First-principles data

formula & space group & case & theory & remark & result \\
\hline
titanium trialuminide & I4/mmm & Cl randomly substituted for Al, D022 structure, 6.2 per 100 lattice sites, or 8% of the Al sites, atoms at rest, averaged over directions & r2SCAN + Kubo-Greenwood on PBEsol geometries & - & residual resistivity 166 μΩ cm; residual resistivity per defect concentration 27 μΩ cm per % of sites \\
alpha-germanium(II) selenide & Pnma & Br at the Se position (BrSe) & HSE06 & a charge may not be stable; this method missed its lab check & transition level below conduction band (+1/-1) 0.07 eV \\
pristine (110) face of RuAl & - & ordered monolayer of the amine C10H6F17N (R-NH2 → RNH2*, R = 1H,1H,2H,2H-perfluorodecyl) & optB88-vdW on rev-vdW-DF2 geometries & not checked against measurements; r2SCAN+rVV10's magnetism here may be an artefact; a small difference, which magnifies errors & reaction energy per added molecule (on going from 2.28 to 2.66 per nm², negative if favourable) -1.9 eV; reaction energy per added molecule (on going from 2.66 to 3.19 per nm², negative if favourable) -2.4 eV \\
unsupported 6-cation-layer HfO₂ (111) slab cleaved from the monoclinic P21/c phase & - & bare, doped with 1 Al for Hf and 1 interstitial H per 49 Å² cell, dopants in the outermost cation layer & r2SCAN on r2SCAN+rVV10 geometries & the same calculation in r2SCAN+rVV10 missed its lab check & segregation energy from the film's middle (negative if favorable) -1.090 eV per Al \\
S_O near the a-HfO₂/monolayer WS₂ interface & - & 3.0 Å into the amorphous HfO2 from interface 1, at a site bonded to 3 Hf & HSE06+D3(BJ) & one site in one model & net spin moment (charge state +1) 1 μB; length of the S atom's shortest bond, to Hf (charge state +1) 2.539 Å; intrinsic atomic orbital (IAO) charge of the S atom (charge state +1) -0.26 e; largest Hirshfeld spin of one atom, on S (charge state +1) 0.52 μB \\
free-standing (010) slab of polar orthorhombic (Pca21) HfO₂ with 6 cation layers & - & polar axis c, with 2 HCl taken up on each face per 26 Å² cell & HSE06 on r2SCAN+rVV10 geometries & not checked against measurements; the bare film is only metastable; sensitive to the arrangement of H & change in ionisation energy from the bare film (from the bulk band edge, mean of both faces) 0.95 eV \\
clean β-Ga₂O₃(010) slab & - & ordered monolayer of the sulfonic acid C10H5F17O3S (R-SO3H → RSO3* + H*, R = 1H,1H,2H,2H-perfluorodecyl, H* on a surface anion), 2.91 molecules per nm², 2 per cell & rev-vdW-DF2 & this kind of calculation missed its lab check & monolayer thickness (from the uncoated surface's top atom to the molecules', not counting H) 13.0 Å \\
the reaction CH3CH2OH* → CH3CH2O* + H* on Mo(110) precovered with 5.3 I per nm² & - & 1.12 nm² cell & harmonic transition-state theory on RPBE//rev-vdW-DF2 & the layer rearranges into a higher form than its reference, and a lower one may exist; any barrier to entering the layer is left out & log10 of the reaction probability per collision from the gas (300 °C, if the layer doesn't block it) -9.2 \\
pristine (101̄0) face of AlN & - & ordered monolayer of the amine C12H27N (R-NH2 → RNH2*, R = dodecyl), 2.59 molecules per nm², 2 per cell & BEEF-vdW on rev-vdW-DF2 geometries & this kind of calculation missed its lab check; such changes were mostly too negative; protons moved, so the layer isn't quite the equation's product & change in work function on coating (the step in the vacuum level, with no band bending) -0.85 eV \\
gas-phase reaction SnH₃(CH₃) + H₂ → SnH₄ + CH₄ & - & - & ωB97M-V//ωB97X-D3(BJ) & - & Eckart tunneling factor at the highest transition state (100 °C) 1200; Eckart tunneling factor at the highest transition state (200 °C) 12; Eckart tunneling factor at the highest transition state (300 °C) 4; Eckart tunneling factor at the highest transition state (400 °C) 2.5 \\
amorphous In-Ga oxide (In:Ga = 1:1) & - & O atom (bonded to 1 In and 2 Ga; 2.94 Å from the defect) at an O vacancy holding one H (charge -1; as H on metal; the missing O was bonded to 1 In and 2 Ga; nearest metals Ga at 1.7 Å, In at 2.0 Å, Ga at 3.0 Å, Ga at 3.5 Å and Ga at 3.5 Å) & HSE06 on r2SCAN geometries & such values missed their lab check; a learned potential made the glass; it may ionize in a larger cell; metals trap two of the electrons, and in HSE06 such forms are almost never as stable as charge +1; includes a lasting rearrangement of the glass & quadrupole coupling C_Q of ¹⁷O -2.33 MHz \\
germanium & - & F–vacancy complex (Fᵢ–Vac_Ge), at the measured lattice, charge 0, spin 1/2, about Cs symmetry, nucleus: Ge with 4 Ge at 2.44 to 2.46 Å, 4.03 Å from the atom with the most spin, mean of 2 alike & r2SCAN on HSE06 geometries & sensitive to the k-mesh; the isotropic part lacks core polarization & isotropic ⁷³Ge hyperfine coupling a -17.7 MHz; axial ⁷³Ge hyperfine coupling b (A∥ = a + 2b) -1.81 MHz \\